formula, symmetry, case, method, remark, result, experimental value
α-cristobalite SiO2(101) surface with 4.9 single silanol groups per nm², -, "band of the torsion of OH bonded to Si (mixed with the bend of OH bonded to two Hf; one mode per cell) at the reacting site after the step Hf-O-H* + HfCl4 → Hf-O-HfCl3* + HCl (earlier: HfCl4 binds at O-H and loses Cl as HCl, then H2O replaces the grafted group's Cl with OH, releasing HCl (three times)), simulation cell of 1.6 nm²", r2SCAN+rVV10, "the product may have lower forms; less sure, as it couples to atoms that were held", relative weight of the specified vibration in the band 53 %, -
amorphous In-Ga-Zn oxide (In:Ga:Zn = 2:1:1), -, "Ga atom (bonded to 4 O; 2.56 Å from the defect) at an O vacancy (charge +2; the missing O was bonded to 1 In and 2 Ga; nearest metals Ga at 2.3 Å, In at 2.5 Å, Ga at 2.6 Å, In at 3.1 Å and In at 3.6 Å)", LAK on r2SCAN geometries, such values missed their lab check; a learned potential made the glass, C_Q(⁷¹Ga) 22.8 MHz, -
a Si dangling bond (backed by two O and one Si) near the interface of SiO2 on Si(110), -, 1.4 Å into the amorphous SiO2 from interface 1, HSE06, one site in one model, "net spin magnetic moment in charge state 0 1 μB; nearest-neighbor distance of the Si atom, to O, charge state 0 1.622 Å; intrinsic atomic orbital charge, Si atom, q = 0 1.03 e; max. Hirshfeld spin per atom (Si, q = 0) 0.56 μB", -
reaction of the OH⁻ anion with SiF3–OSi(OH)2F (model compound for SiO2) that cleaves the Si–O linkage in water, -, "1 M etchant, 3 more waters treated explicitly, associative channel", ωB97M-V/SMD//B3LYP-D4, this method missed its lab check, "Gibbs energy of the fourth transition state relative to the separated reactants (Si-O breaks and 3 H transfers, 25 °C) -27.9 kJ/mol; ΔG(separated reactants → product complex) at 25 °C -90.5 kJ/mol", -
gas-phase dissociative electron attachment e⁻ + Ir(EtCp)(CO) → Ir(CO) + EtCp⁻, -, -, B2GP-PLYP-D3(BJ)//ωB97X-D3(BJ), not checked against measurements; a ground state's spin is unsure, thermochemical onset at 0 K 1.59 eV, -
"Cl-covered Ru(0001) at a coverage of 7.9 Cl atoms/nm², starting from the clean surface", -, cell area 0.76 nm², r2SCAN+rVV10, -, number of broken back bonds per cell 0.0, -
the (10-12) twin boundary in WC-type TaN, -, -, LAK + Landauer transport, "the same calculation in r2SCAN missed its lab check on pure metals' clean boundaries; sensitive to the cell, as the crystal has few channels; may not be converged", areal resistance 137 fΩ m²; electron reflection coefficient R (mean) 74.4 %; conductance per area from the Landauer formula 0.005430 ×10¹⁵ S/m², -
H-covered Ge(110), -, "reaction SiH2Cl2(g) + H* → SiHCl2* + H2(g) (exchange with a surface group; the two bonds swap partners) at a surface Ge atom, 1.36 nm² cell", HSE06-D3(BJ)//r2SCAN+rVV10, not checked against measurements, "transition-state energy relative to the adsorbed state 2.11 eV; ΔE‡ measured from the infinitely separated reactants 1.77 eV; reverse activation barrier measured from the adsorbed final state 2.34 eV; E_a,overall incl. desorption (largest energy increase from any state to a later one) 2.11 eV", -
a-InGaZnO4 (cooling rate 270 K/ps), -, "Zn atom (bonded to 4 O; 3.25 Å from the defect) at an O vacancy (charge +2; the missing O was bonded to 3 In and 1 Zn; nearest metals In at 1.8 Å, Zn at 2.2 Å, In at 2.4 Å, In at 2.6 Å and Zn at 3.3 Å)", HSE06 on r2SCAN geometries, such values missed their lab check; a learned potential made the glass; includes a lasting rearrangement of the glass, ⁶⁷Zn NQCC (C_Q) 21.7 MHz, -
[VF(OH)(H2O)4]+ (solvent: water), -, "octahedral, spin multiplicity 3", B3LYP-D4/C-PCM with no outer waters, -, highest harmonic vibrational frequency 3820 cm-1, -
reaction Ni(CH2CHCH)* → Ni* + CH2CHCH* on Al/Ni-terminated NiAl(110), -, -, harmonic transition-state theory on optB88-vdW//rev-vdW-DF2, the same calculation in rev-vdW-DF2 missed its lab check on barriers, "log10(k_f/s⁻¹) at 200 °C 4.2; log10(k_f/s⁻¹) at 300 °C 5.7; log10(k_f/s⁻¹) at 400 °C 6.8; log10 k_b (s⁻¹ per site, unit coverages) at 300 °C 10.1", -
lanthanum palladium germanide LaPd2Ge2, "I4/mmm, tetragonal", -, r2SCAN, -, a-axis lattice constant 4.387 Å; unit cell dimension c 10.122 Å, "a = 4.338, c = 10.063 Å (CeAl2Ga2 type)"